We ran DD-r2SCAN on P on N's site next to interstitial F in wurtzite GaN (P63mc) (net spin 0 μB at charge +3 and 1 μB at charge +2, in a metastable form at charge +2) (remark: it has rearranged away from the named sites; one charge is never the lowest (negative U); such barriers missed their lab check, and real ones can be far lower) and found that its E_b,p (classical, CC diagram, q = +2 before capture) is 0.57 eV.
We ran hybrid DFT (HSE06) on a complex of substitutional Mg on the Si site and substitutional Mg on the Si site in 4H-SiC (on the hexagonal site of Si and the quasi-cubic site of Si, net spin 5 μB at charge +1 and 4 μB at charge 0, in a metastable form at charge 0) (remark: the spin is unsure; from an extrapolated curve; such barriers missed their lab check, and real ones can be far lower) and found that its E_b,p (classical, CC diagram, q = 0 before capture) is 0.00 eV.
When N on O's site next to a vacancy of Ga in beta-Ga2O3 (C2/m) (on the Ga site with 4 O neighbours at a mean 1.84 Å and the O site with 3 Ga neighbours at a mean 1.87 Å, net spin 1 μB at charge +1 and 2 μB at charge 0, in a metastable form at charge +1) is calculated with DFT (r2SCAN) (remark: it has rearranged away from the named sites; the same atoms are lower as another defect; one charge is never the lowest (negative U); one vibration describes it poorly; from an extrapolated curve; such barriers missed their lab check, and real ones can be far lower), the ΔE_b for electron capture, q = +1 (classical, from potential energy curves along the configuration coordinate) is 0.70 eV.
We ran DFT (r2SCAN) on substitutional Si on the Al site in theta-Al₂O₃ (C2/m) (on the Al site with 4 O neighbours at a mean 1.77 Å, net spin 1 μB at charge 0 and 0 μB at charge -1) (remark: one charge is never the lowest (negative U); such barriers missed their lab check, and real ones can be far lower) and found that its ΔE_b for electron capture, q = 0 (classical, from potential energy curves along the configuration coordinate) is 0.34 eV and its E_b,p (classical, CC diagram, q = -1 before capture) is 1.88 eV.
When a complex of substitutional C on the Si site and substitutional C on the Si site in beta-Si₃N₄ (net spin 1 μB at charge -1 and 0 μB at charge -2, in a metastable form at charge -2) is calculated with DFT (r2SCAN) (remark: one charge is never the lowest (negative U); such barriers missed their lab check, and real ones can be far lower), the ΔE_b for electron capture, q = -1 (classical, from potential energy curves along the configuration coordinate) is 0.08 eV and the Marcus-theory energy barrier to electron capture, initial charge -1 is 0.02 eV.
When a complex of substitutional Sn on the Hf site and an interstitial Li atom in monoclinic HfO₂ (net spin 1 μB at charge 0 and 0 μB at charge -1, in a metastable form at charge 0) is calculated with hybrid DFT (HSE06) (remark: one charge is never the lowest (negative U); the host also self-traps holes; such barriers missed their lab check, and real ones can be far lower), the E_b,p (classical, CC diagram, q = -1 before capture) is 2.10 eV and the ΔE_b for h⁺ capture (Marcus), initial charge state -1 is 1.79 eV.
When a complex of substitutional Al and substitutional Te in Si (net spin 0 μB at charge +1 and 1 μB at charge 0) is calculated with DFT (r2SCAN) (remark: depends on the cell's size; from an extrapolated curve; such barriers missed their lab check, and real ones can be far lower), the E_b,p (classical, CC diagram, q = 0 before capture) is 1.95 eV.
We ran DFT (r2SCAN) on In on P's site in zinc-blende InP (F-43m) (net spin 2 μB at charge +2 and 3 μB at charge +1) (remark: the spin is unsure; from an extrapolated curve; such barriers missed their lab check, and real ones can be far lower) and found that its ΔE_b for electron capture, q = +2 (classical, from potential energy curves along the configuration coordinate) is 0.27 eV, its Marcus-theory energy barrier to electron capture, initial charge +2 is 0.78 eV and its ΔE_b for h⁺ capture (Marcus), initial charge state +1 is 0.05 eV.
We ran hybrid DFT (HSE06) on the Ti vacancy in rutile TiO₂ (P4₂/mnm) (net spin 1 μB at charge -1 and 0 μB at charge -2, in a metastable form at charge -2) (remark: one charge is never the lowest (negative U); depends on the cell's size; the host also self-traps holes; from an extrapolated curve; such barriers missed their lab check, and real ones can be far lower) and found that its E_b,p (classical, CC diagram, q = -2 before capture) is 0.00 eV.
When substitutional Co on the Sn site in rutile SnO₂ (net spin 3 μB at charge 0 and 4 μB at charge -1, in a metastable form at charge 0) is calculated with hybrid DFT (HSE06) (remark: a lower electronic state was found; from an extrapolated curve; such barriers missed their lab check, and real ones can be far lower), the E_b,p (classical, CC diagram, q = -1 before capture) is 0.00 eV.
When an interstitial H atom in cubic Sc₂O₃ (Ia-3) (net spin 0 μB at charge +1 and 1 μB at charge 0) is calculated with hybrid DFT (HSE06) (remark: one charge is never the lowest (negative U); the carrier changes its orbital on the way; one vibration describes it poorly; such barriers missed their lab check, and real ones can be far lower), the E_b,p (classical, CC diagram, q = 0 before capture) is 0.08 eV.
When substitutional Rh on the Hf site in HfZrO₄ (Pc) (net spin 0 μB at charge -1 and 1 μB at charge -2) is calculated with hybrid DFT (HSE06) (remark: from an extrapolated curve; such barriers missed their lab check, and real ones can be far lower), the ΔE_b for electron capture, q = -1 (classical, from potential energy curves along the configuration coordinate) is 0.05 eV.
When Fe on Zr's site in monoclinic ZrO2 (P21/c) (net spin 5 μB at charge +1 and 4 μB at charge 0) is calculated with DD-r2SCAN (remark: the spin is unsure; a lower electronic state was found; the host also self-traps holes; from an extrapolated curve; such barriers missed their lab check, and real ones can be far lower), the E_b,p (classical, CC diagram, q = 0 before capture) is 0.00 eV and the ΔE_b for h⁺ capture (Marcus), initial charge state 0 is 0.00 eV.
We ran DFT (r2SCAN) on a complex of substitutional B on the Al site and an interstitial H atom in AlN (net spin 1 μB at charge 0 and 0 μB at charge -1, in a metastable form at charge 0) (remark: one charge is never the lowest (negative U); such barriers missed their lab check, and real ones can be far lower) and found that its ΔE_b for electron capture, q = 0 (classical, from potential energy curves along the configuration coordinate) is 2.37 eV, its E_b,p (classical, CC diagram, q = -1 before capture) is 0.23 eV and its ΔE_b for h⁺ capture (Marcus), initial charge state -1 is 0.11 eV.
When Se on C's site in C (Fd-3m) (net spin 0 μB at charge 0 and 1 μB at charge -1, in a metastable form at charge 0) is calculated with hybrid DFT (HSE06) (remark: such barriers missed their lab check, and real ones can be far lower), the ΔE_b for electron capture, q = 0 (classical, from potential energy curves along the configuration coordinate) is 0.02 eV and the Marcus-theory energy barrier to electron capture, initial charge 0 is 0.02 eV.
When F on O's site next to a vacancy of Zn in wurtzite ZnO (P63mc) (net spin 1 μB at charge 0 and 0 μB at charge -1) is calculated with hybrid DFT (HSE06) (remark: from an extrapolated curve; such barriers missed their lab check, and real ones can be far lower), the E_b,p (classical, CC diagram, q = -1 before capture) is 0.04 eV.
We ran DD-r2SCAN on substitutional C on the N site in hexagonal BN (net spin 0 μB at charge +1 and 1 μB at charge 0) (remark: such barriers missed their lab check, and real ones can be far lower) and found that its E_b,p (classical, CC diagram, q = 0 before capture) is 0.02 eV and its ΔE_b for h⁺ capture (Marcus), initial charge state 0 is 0.02 eV.
We ran DD-r2SCAN on substitutional P on the Se site in ZnSe (net spin 1 μB at charge 0 and 0 μB at charge -1) (remark: such barriers missed their lab check, and real ones can be far lower) and found that its ΔE_b for electron capture, q = 0 (classical, from potential energy curves along the configuration coordinate) is 1.16 eV.
When substitutional Sb on the La site in hexagonal La₂O₃ (net spin 1 μB at charge +1 and 0 μB at charge 0) is calculated with DD-r2SCAN (remark: one charge is never the lowest (negative U); such barriers missed their lab check, and real ones can be far lower), the ΔE_b for electron capture, q = +1 (classical, from potential energy curves along the configuration coordinate) is 1.15 eV and the Marcus-theory energy barrier to electron capture, initial charge +1 is 1.22 eV.
We ran DFT (r2SCAN) on substitutional Co on the Mg site in MgO (net spin 1 μB at charge +2 and 0 μB at charge +1) (remark: the spin is unsure; a lower electronic state was found; such barriers missed their lab check, and real ones can be far lower) and found that its E_b,p (classical, CC diagram, q = +1 before capture) is 0.18 eV and its ΔE_b for h⁺ capture (Marcus), initial charge state +1 is 0.17 eV.
We ran HISS on substitutional Mg on the Ge site in alpha-quartz GeO₂ (net spin 4 μB at charge +2 and 3 μB at charge +1, in a metastable form at charge +1) (remark: it has rearranged away from the named sites; the same atoms are lower as another defect; the spin is unsure; a real capture probably passes through an excited state; from an extrapolated curve; such barriers missed their lab check, and real ones can be far lower) and found that its ΔE_b for electron capture, q = +2 (classical, from potential energy curves along the configuration coordinate) is 2.47 eV.
When a complex of substitutional Zn on the In site and an interstitial H atom in bixbyite In₂O₃ (Ia-3) (on the In site with 6 O neighbours at a mean 2.19 Å, net spin 1 μB at charge +1 and 0 μB at charge 0, in a metastable form at charge 0) is calculated with DD-r2SCAN (remark: the carrier changes its orbital on the way; such barriers missed their lab check, and real ones can be far lower), the ΔE_b for electron capture, q = +1 (classical, from potential energy curves along the configuration coordinate) is 0.29 eV and the Marcus-theory energy barrier to electron capture, initial charge +1 is 0.44 eV.
When a complex of substitutional N on the O site and an interstitial Li atom in alpha-quartz SiO₂ (P3₂21) (net spin 1 μB at charge -1 and 0 μB at charge -2, in a metastable form at charge -1) is calculated with DFT (r2SCAN) (remark: one charge is never the lowest (negative U); the pair isn't bound at some charges; one vibration describes it poorly; such barriers missed their lab check, and real ones can be far lower), the ΔE_b for electron capture, q = -1 (classical, from potential energy curves along the configuration coordinate) is 1.65 eV.
When an interstitial Rh atom in GaAs (net spin 2 μB at charge +1 and 1 μB at charge 0) is calculated with hybrid DFT (HSE06) (remark: from an extrapolated curve; such barriers missed their lab check, and real ones can be far lower), the E_b,p (classical, CC diagram, q = 0 before capture) is 0.38 eV.
We ran HISS on interstitial H in 2H-WS2 (P63/mmc) (net spin 1 μB at charge 0 and 0 μB at charge -1) (remark: such barriers missed their lab check, and real ones can be far lower) and found that its ΔE_b for electron capture, q = 0 (classical, from potential energy curves along the configuration coordinate) is 0.06 eV and its Marcus-theory energy barrier to electron capture, initial charge 0 is 0.09 eV.
When a complex of substitutional N on the O site and the Zn vacancy in monoclinic InGaZnO₄ (P2/m) (with its cations ordered, on the O site with 2 Ga + 2 Zn neighbours at a mean 1.99 Å, net spin 2 μB at charge +1 and 1 μB at charge 0) is calculated with DD-r2SCAN (remark: one charge is never the lowest (negative U); from an extrapolated curve; such barriers missed their lab check, and real ones can be far lower), the E_b,p (classical, CC diagram, q = 0 before capture) is 0.50 eV.
We ran DFT (r2SCAN) on substitutional Re on the Ti site in tetragonal SrTiO₃ (net spin 2 μB at charge +1 and 3 μB at charge 0) (remark: the carrier changes its orbital on the way; depends on the cell's size; may include a distortion of the host itself; from an extrapolated curve; such barriers missed their lab check, and real ones can be far lower) and found that its E_b,p (classical, CC diagram, q = 0 before capture) is 0.47 eV.